Simulation summary

compound, case, method, remark, result
dimethylaluminium chloride adsorbed on adsorbate-free Cu2O(111), molecularly adsorbed at 0.81 per nm², r²SCAN+rVV10, "the surface is metastable, as it has a lower form; at best metastable, as a reacted form is lower in r2SCAN+rVV10", "shortest bond length between an Cl atom of the adsorbate and an Cu atom of the surface 2.20 Å; shortest bond length between an C atom of the adsorbate and an Cu atom of the surface 2.07 Å; shortest bond length between an H atom of the adsorbate and an Cu atom of the surface 1.80 Å; shortest bond length between an Al atom of the adsorbate and an O atom of the surface 1.78 Å; largest Al-Cl bond length change, adsorbed minus free molecule 0.211 Å; largest Al-C bond length change, adsorbed minus free molecule 0.114 Å"
atomic Cl adsorbed on bare Cu(100), coverage 0.99 per nm², RPBE, -, shortest bond length between an Cl atom of the adsorbate and an Cu atom of the surface 2.55 Å